Computed values

Within GGA-PBEsol, BaMoV2O8 [P-3m1] (remark: doubtful) is found to have a n(589 nm) of 1.622 and a n(193 nm) of 1.844.